Calculated properties

HSE12 gives the Cu4InMn (10-10) surface (#186) (4.2 Å thick film) a work function of 4.10 eV.
BEEF-vdW predicts that the Ag6As5Ba2 (101) surface (#139) (4.5 Å thick film) has a work function of 3.15 eV.